[rev-vdW-DF2] cyclo[CCHCHCHCH] adsorbed on Rh(111) precovered with 9.9 O per nm², 1.01 nm² cell (remark: the layer rearranges into a higher form than its reference, and a lower one may exist; the search may have missed a lower arrangement of the layer): shortest bond from adsorbate C to surface Rh = 2.00 Å, longest C-C bond length within the adsorbate = 1.47 Å, C-H bond length within the adsorbate = 1.09 Å